Computed values

When CdLa5Si2 (space group I4/mcm) is calculated with DFT (r2SCAN), the Si–Si nearest-neighbor distance is 2.55 Å, the La–Si nearest-neighbor distance is 3.17 Å and the La–Cd nearest-neighbor distance is 3.40 Å.

We ran DFT (r2SCAN) on Ba8Ga2Pd (space group C2/m) and found that its Ba–Ga nearest-neighbor distance is 3.40 Å and its Ba–Pd nearest-neighbor distance is 3.41 Å.

We ran DFT (r2SCAN) on Ge6Ho2Ni (space group Amm2) and found that its Ni–Ge nearest-neighbor distance is 2.28 Å, its Ge–Ge nearest-neighbor distance is 2.47 Å and its Ho–Ge nearest-neighbor distance is 2.96 Å.

When I5In2Sc (space group Cm) is calculated with r²SCAN+rVV10, the Sc–I nearest-neighbor distance is 2.75 Å and the In–I nearest-neighbor distance is 3.29 Å.

We ran DFT (r2SCAN) on HfSn2 (space group Fddd) and found that its Hf–Sn nearest-neighbor distance is 2.95 Å.

When Ge4Hf3Zr2 (space group P21/c) is calculated with DFT (r2SCAN), the Ge–Ge nearest-neighbor distance is 2.64 Å, the Hf–Ge nearest-neighbor distance is 2.64 Å and the Zr–Ge nearest-neighbor distance is 2.79 Å.

We ran r²SCAN+rVV10 on CdCsScSe3 (space group P21/m) and found that its Cd–Se nearest-neighbor distance is 2.57 Å, its Sc–Se nearest-neighbor distance is 2.61 Å and its Cs–Se nearest-neighbor distance is 3.55 Å.

When LaCo2Cu (space group R3m) is calculated with DFT (r2SCAN), the Co–Co nearest-neighbor distance is 2.36 Å, the Co–Cu nearest-neighbor distance is 2.43 Å and the La–Co nearest-neighbor distance is 2.91 Å.

We ran DFT (r2SCAN) on NaCa2AsO (space group P4/mmm) and found that its Na–O nearest-neighbor distance is 2.22 Å, its Ca–O nearest-neighbor distance is 2.33 Å and its Ca–As nearest-neighbor distance is 3.22 Å.

We ran DFT (r2SCAN) on Pd9SbSi2 (space group P4/mmm) and found that its Pd–Pd nearest-neighbor distance is 2.70 Å, its Pd–Si nearest-neighbor distance is 2.70 Å and its Pd–Sb nearest-neighbor distance is 2.77 Å.

We ran DFT (r2SCAN) on Ag2CaIn (space group Fm-3m) and found that its Ag–In nearest-neighbor distance is 3.03 Å and its Ca–Ag nearest-neighbor distance is 3.03 Å.

We ran DFT (r2SCAN) on Ba3Ge3Pt (space group C2/m) and found that its Pt–Ge nearest-neighbor distance is 2.51 Å, its Ge–Ge nearest-neighbor distance is 2.64 Å and its Ba–Ge nearest-neighbor distance is 3.31 Å.

When Br6Na2NpRb (space group R3) is calculated with r²SCAN+rVV10, the Na–Br nearest-neighbor distance is 2.89 Å, the Np–Br nearest-neighbor distance is 2.91 Å and the Rb–Br nearest-neighbor distance is 3.31 Å.

We ran r²SCAN+U+rVV10 on Cl3Mn (space group P-1) and found that its Mn–Cl nearest-neighbor distance is 2.27 Å.

When CoPtZr4 (space group P4/mcc) is calculated with DFT (r2SCAN), the Zr–Co nearest-neighbor distance is 2.70 Å and the Pt–Pt nearest-neighbor distance is 2.75 Å.

We ran DFT (r2SCAN) on GeLaPd2Sb (space group P4/nmm) and found that its Pd–Ge nearest-neighbor distance is 2.52 Å, its Pd–Sb nearest-neighbor distance is 2.63 Å and its La–Ge nearest-neighbor distance is 3.35 Å.

When La2OSi2Y2 (space group I4/mmm) is calculated with DFT (r2SCAN), the Y–O nearest-neighbor distance is 2.27 Å, the La–O nearest-neighbor distance is 2.93 Å and the Y–Si nearest-neighbor distance is 3.08 Å.

When Cs2Cu2Se4U (space group C2/m) is calculated with r²SCAN+rVV10, the Cu–Se nearest-neighbor distance is 2.44 Å, the U–Se nearest-neighbor distance is 2.82 Å and the Cs–Se nearest-neighbor distance is 3.53 Å.

When C14H16F3NO2 (space group P-1) is calculated with r²SCAN+rVV10, the H–N nearest-neighbor distance is 1.04 Å, the C–H nearest-neighbor distance is 1.08 Å, the C–O nearest-neighbor distance is 1.24 Å, the C–C nearest-neighbor distance is 1.33 Å and the C–F nearest-neighbor distance is 1.34 Å.

When Hf3Co2IrGa3 (space group P-62m) is calculated with DFT (r2SCAN), the Co–Ga nearest-neighbor distance is 2.56 Å, the Ir–Ga nearest-neighbor distance is 2.57 Å and the Hf–Co nearest-neighbor distance is 2.71 Å.

We ran DFT (r2SCAN) on FeGaSc (space group C2/m) and found that its Fe–Fe nearest-neighbor distance is 2.33 Å, its Fe–Ga nearest-neighbor distance is 2.46 Å and its Sc–Ga nearest-neighbor distance is 2.82 Å.

We ran r²SCAN+rVV10 on C8H12O4 (space group P-1) and found that its H–O nearest-neighbor distance is 0.97 Å, its C–H nearest-neighbor distance is 1.09 Å and its C–O nearest-neighbor distance is 1.22 Å.

When Al2MgPd4Y (space group R-3m) is calculated with DFT (r2SCAN), the Mg–Pd nearest-neighbor distance is 2.53 Å, the Pd–Al nearest-neighbor distance is 2.61 Å and the Y–Pd nearest-neighbor distance is 2.96 Å.

When Cu4Ga8La (space group I4/mmm) is calculated with DFT (r2SCAN), the Cu–Ga nearest-neighbor distance is 2.58 Å, the Ga–Ga nearest-neighbor distance is 2.67 Å and the La–Ga nearest-neighbor distance is 3.09 Å.